DFT results

Within rev-vdW-DF2, Cu(acac)2 adsorbed on Al-terminated θ-CuAl2(001) precovered with 1.6 CH3CH(CH2)CH3 per nm² (1.83 nm² cell, acac: acetylacetonate) (remark: the surface itself rearranges; a bond is so stretched that an adsorbate may be little more than its pieces; the layer rearranges into a lower form than its reference; an adsorbed state may be short-lived; it may split as it lands) is found to have a sum of net atomic Bader charges over the adsorbate of -3.64 e.

Within r2SCAN+rVV10, Hf(NMe2)4 adsorbed on graphite(0001) (molecular adsorption, coverage 0.77 nm⁻²) is found to have a minimum nonbonded H(ads)···C(surf) distance of 2.79 Å and a largest change in Hf-N bond length on adsorption of 0.017 Å.

P on Ge's site next to interstitial O in zinc-blende SiGe (space group F-43m) (an ordered alloy, charge +1, Cs symmetry, local vibrational mode: the 7th highest of 7, in a phonon gap) was studied in r2SCAN (remark: its lab check passed, but had no case like this), where its harmonic frequency equals 254 cm⁻¹ and its harmonic vibrational frequency with ¹⁸O substituted for ¹⁶O at the defect O atom equals 254 cm⁻¹.

A Sc dopant on a Hf site next to H in an interstitial position in ordered Hf₀.₅Zr₀.₅O₂ (space group Pc, monoclinic) (ordered alloy, ground-state structure in each charge state) was studied in DD-r2SCAN (remark: not checked against measurements), where its relaxation volume at charge +1, Fermi level at the top of the valence band equals 2.2 Å3 and its relaxation volume ΔV_rel of the +1 charge state, Fermi energy at the conduction band edge equals 4.3 Å3.

Within r2SCAN, an O atom (bonded to 3 In and 1 Ga; 2.94 Å from the defect) at an O vacancy holding one H (charge +1; as H on metal; the missing O was bonded to 4 In; nearest metals In at 2.0 Å, In at 2.2 Å, In at 2.4 Å, In at 2.6 Å and In at 3.3 Å) in amorphous indium gallium oxide with an atomic In:Ga ratio of 3:1 (remark: not checked against measurements; a learned potential made the glass; without the cell's charged background, about 0.2 eV higher per unit of positive charge; with the core hole its sign may differ) is found to have an O 1s XPS binding energy shift (initial-state approximation) referenced to the mean of all O sites in the defect-free film of 0.65 eV and a ΔEB(O 1s, initial state) with respect to the same site in the defect-free cell of 0.06 eV.

The ligand transfer F* + Ga(CH3)3 → CH3* + GaF(CH3)2, which hands CH3 to a top Zr atom (originally bonded to 6 F) on β-ZrF₄(1̄11) slab (1.80 nm² surface cell) was studied in RPBE//r2SCAN+rVV10 (remark: r2SCAN+rVV10 missed its lab check on barriers; a higher saddle may lie on the way; a lower path may exist), where its activation barrier relative to the adsorbed state equals 0.74 eV, its energy of the TS referenced to the separated reactants equals 0.97 eV and its Ea,rev (from the adsorbed products) equals 0.41 eV.

adsorbed CH₃ on IrAl(110) (mixed Al/Ir termination, Cl precoverage 7.8 nm⁻²) (surface cell area 1.02 nm²) was studied in RPBE//rev-vdW-DF2 (remark: the same calculation in rev-vdW-DF2 missed its lab check on clean surfaces; the layer rearranges into a higher form than its reference, and a lower one may exist), where its chemisorption or physisorption energy (negative if bound) equals -0.41 eV and its change in adsorption energy relative to the clean surface (positive = weaker binding) equals 1.16 eV.

Within r2SCAN+rVV10, the removal of one surface atom as AuCl3(g) on Cl/Au(111) with 10.3 Cl atoms nm⁻² adsorbed on the originally clean surface (0.87 nm² surface cell) (remark: not checked against measurements; a rebuilt layer, which a real surface needn't reach; an upper bound) is found to have a ΔE_removal at the most favorable site found, with any ligands drawn from the surface of 2.23 eV.